First-principles data

Q: What does r²SCAN on HSE06 geometries give for a pair made of Mg replacing Al and a H interstitial defect in θ-Al2O3 (C2/m, No. 12) (charge +1, spin 1/2, on the Al site with 6 O at a mean 1.93 Å, about C1 symmetry, nucleus: O with 3 Al at 1.77 to 1.87 Å, 2.63 Å from the atom with the most spin) (remark: HSE06, which gave the structure, may spread the hole too far; in a test radical the isotropic part was over 25% off the all-electron value)?
A: The isotropic ¹⁷O hyperfine coupling a is -12.7 MHz and the axial ¹⁷O hyperfine coupling b (A∥ = a + 2b) is -12.7 MHz.

Task: estimate the r2SCAN result for an O atom (bonded to 3 In and 1 Zn; to 2 In and 1 Zn without the defect; 3.65 Å from the defect) at an O vacancy (charge +2; the missing O was bonded to 3 In; nearest metals In at 2.2 Å, In at 2.4 Å, In at 2.7 Å, Zn at 2.9 Å and In at 3.4 Å) in amorphous oxide of In and Zn in the atomic ratio 5:1 (remark: such values missed their lab check; a learned potential made the glass).
Answer: quadrupole coupling C_Q of ¹⁷O 3.54 MHz and field-gradient asymmetry η 0.66

Task: estimate the LAK on r²SCAN geometries result for an H atom (of a hydroxyl; nearest O at 0.987 and 1.90 Å; its O has Zn at 2.07 Å (which has 4 O), Zn at 2.07 Å (4 O), Zn at 2.07 Å (4 O)) at interstitial H (charge +1; as a hydroxyl; nearest metals Zn at 2.3 Å, Zn at 2.3 Å, Zn at 2.6 Å, Zn at 2.9 Å and In at 3.0 Å) in amorphous oxide of In and Zn in the atomic ratio 1:1 (remark: such values missed their lab check, which had only other elements; a learned potential made the glass).
Answer: quadrupole coupling C_Q of ²H 0.229 MHz and field-gradient asymmetry η 0.09

Q: What does r²SCAN+rVV10 give for the band of the C-H stretch of CH3 bonded to Al and Mo (the lower in wavenumber of 2 such; one mode per cell) at the reacting site after the step AlMe3 → AlMe2* + Me* on uncovered (110) face of molybdenum (supercell cross-section 1.1 nm²) (remark: not checked against measurements; the product may have lower forms)?
A: The infrared intensity (per cell, field normal to the surface) is 1.7 km/mol.